Simulation summary

corundum (Al2O3), Cl–Y complex (Cl_O–Y_Al), charge +2, spin 1/2, about C1 symmetry, nucleus: Al with 6 O at 1.84 to 1.98 Å, 1.87 Å from the atom with the most spin by PBEsol on HSE06 geometries (remark: the isotropic part lacks core polarization) → a_iso(²⁷Al) -12.5 MHz, ²⁷Al anisotropic hyperfine constant b (A∥ = a + 2b) 0.55 MHz
2H-AlN, Fe-for-Al substitution, charge -1, spin 2, about Cs symmetry, nucleus: Al with 4 N at 1.86 to 1.90 Å, 3.05 Å from the atom with the most spin by r2SCAN on HSE06 geometries (remark: the isotropic part lacks core polarization) → a_iso(²⁷Al) 3.35 MHz, ²⁷Al anisotropic hyperfine constant b (A∥ = a + 2b) 0.69 MHz